First-principles data

r²SCAN run on Tb₄TaAl₁₂ in #229 finished: shear modulus = 49 GPa, Young's modulus = 122 GPa
r²SCAN run on Ta48Ge15Sb in P1 finished: shear modulus = 70 GPa, Young's modulus = 188 GPa
r²SCAN run on Pt6InGa5 in P6/mmm finished: shear modulus = 69 GPa, Young's modulus = 180 GPa
r²SCAN run on Al3BO6 in Pnma finished: shear modulus = 149 GPa, Young's modulus = 368 GPa
r²SCAN run on Ca4Tc5O20 in C2/c finished: shear modulus = 29 GPa, Young's modulus = 76 GPa
r²SCAN run on TaS₂Cl₂ in #70 finished: shear modulus = 22 GPa, Young's modulus = 53 GPa
r²SCAN run on HfMo in Pm-3m finished: shear modulus = 31 GPa, Young's modulus = 87 GPa
r²SCAN run on Pt₄CuAl in #12 finished: shear modulus = 76 GPa, Young's modulus = 206 GPa